Computed values

1. MgLaSn (#194): hybrid DFT (HSE06) (remark: without LO-TO splitting) highest phonon wavenumber at q = 0 (without LO–TO splitting) 266 1/cm
2. MgScZnNi (#216): HISS (remark: without LO-TO splitting) highest phonon wavenumber at q = 0 (without LO–TO splitting) 279 1/cm
3. phi-AgIn2 (I4/mcm), -3% biaxial strain in the (001) plane: DFT (PBEsol) (remark: without LO-TO splitting) highest phonon wavenumber at q = 0 (without LO–TO splitting) 171 1/cm
4. ordered Sr0.5Ca0.5Cd (#225), lattice parameters set to SrCaAg2 values: DFT (r2SCAN) (remark: without LO-TO splitting) highest phonon wavenumber at q = 0 (without LO–TO splitting) 174 1/cm